Calculations on CaO₆PuRb₂ (No. 225) with r2SCAN shifted to the HSE06 gap yield a direct absorption at 589 nm of 0.00 per μm and an efficiency of an ideal solar cell 0.5 μm thick by direct absorption of 4.0 %.
With HSE06, we obtain for CsYCoBr6 (C2) a calculated band gap of 3.93 eV.
Calculations on the 237Np Mössbauer effect in La₃NpO₈ (No. 63) with r2SCAN yield an isomer shift against NpAl2 (Np) of -85 mm/s, a quadrupole coupling (Np) of -20.47 mm/s, a field gradient Vzz (Np) of -10.5 ×10²¹ V/m² and a field gradient's asymmetry (Np) of 0.30.
Calculations on IrRhV₂ (No. 38) with r2SCAN yield a formation energy of -0.53 eV/atom.